Computed values

Q: What does PBEsol on HSE06 geometries give for a complex of a B substitutional on Ga and Be at an interstitial site in GaN (charge +1, spin 1/2, about Cs symmetry, nucleus: Ga with 4 N at 1.93 to 2.08 Å, 2.5 Å from the atom with the most spin, mean of 2 alike) (remark: this charge is never the stable one; the isotropic part lacks core polarization)?
A: The gallium-69 contact hyperfine constant is -33.0 MHz and the dipolar hyperfine coupling T(⁶⁹Ga) (A∥ = A_iso + 2T) is 9.43 MHz.